First-principles data

DFT (r2SCAN) predicts that a neutral Br interstitial in Ba4PtPdBr2 in P2/m (32-atom cell) has a maximum host-atom displacement of 0.717 Å.

DFT (r2SCAN) gives V₂CuGa in P2₁/m, #11 a DOS within ~0.4 eV of EF of 0.620 states/eV per atom.

DFT (r2SCAN) predicts that Y₃Se₂ in R3̄c, #167 has a cell volume per atom of 27 Å³ per atom.

hybrid DFT (HSE06) predicts that YZr₅Ti₆Ir₆ in P1̄, #2 (near pair) has a DOS within ~0.4 eV of EF of 0.569 states/eV per atom.

DFT (PBEsol) gives a S_Te center (site 2 of 5) in WMo₃Se₃Te₅ in P1, #1 (1/10 substitution) (remark: doubtful: it includes the strain energy of another functional's geometry) a substitution energy of -1.2 eV.

DFT (r2SCAN) predicts that a V_Ag× center (next to 4 Ag, 4 Al and 4 Cu) in Ag₄CuAl₃ in P2/m, #10 (32 atoms/cell) has a mean outward relaxation of the nearest neighbours around the defect of -0.059 Å and a maximum host-atom displacement of 0.250 Å.

DFT (PBEsol) gives CdHg₃Se₃S in R3m, #160 a ΔHf of -0.3 eV per atom.

DFT (r2SCAN) predicts that WCo5Al4 in P4/mmm has a lattice parameter a of 2.768 Å, a c lattice constant of 15.03 Å, a mass per unit volume of 8.455 g/cm³, an average nearest-neighbor distance ⟨dNN⟩ of 2.446 Å and a minimum atomic pair distance r_min of 2.420 Å.

hybrid DFT (HSE06) predicts that a neutral Mo-on-Ag antisite in NbMo5PtAg in Pmm2 (32-atom cell, from the pure elements) (remark: doubtful: it includes the strain energy of another functional's geometry) has an E_f of -1.8 eV.

DFT (r2SCAN) gives a Ti_Hf center in Hf₂C in Fd3̄m, #227 (1/32 substitution) a lattice parameter a of 9.227 Å, an average of the 3 shortest interatomic distances from the doping site of 2.155 Å and a ΔV/V (per-atom volumes) of -0.527 %.

rev-vdW-DF2 predicts that an ultrathin sheet of 2H-VS₂ in P6₃/mmc, #194 (4-layer stack) has an electron work function of 6.2 eV.

DFT (PBEsol) predicts that V8Ru in I4/mmm has a calculated Eg of 0.0 eV.

hybrid DFT (HSE06) predicts that a Cd_Hg× center (site 1 of 2) in CdHgZnSe₃ in P1, #1 (24 atoms/cell) has a calculated width of the largest electronic gap close to EF of 1.288 eV and a calculated energy gap between occupied and unoccupied states of 1.288 eV.

rev-vdW-DF2 predicts that Sr₂Cu₃NiAs₄ in P4̄m2, #115 has a DOS within ~0.4 eV of EF of 0.422 states/eV per atom.

DFT (r2SCAN) gives an ultrathin sheet of Ti₂ZrMoTe₈ in P2/m, #10 (2-layer stack) (remark: not the ground state) a DOS within ~0.2 eV of EF of 0.323 states/eV per atom and a maximum spin magnetic moment on a single atom of 1.883 μB.

HSEsol predicts that the (110) face of Zr₄NbZn₅ in P4/mmm, #123 (7.1 Å thick film) has a calculated Eg of 0.0 eV.